First-principles data

formula; space group; functional; index of refraction at 589 nm for light polarized perpendicular to the c-axis; RI at 589 nm (along c)
Rb2PtBr2F4; I4/mmm; r²SCAN shifted to the HSE06 gap; 1.70; 2.28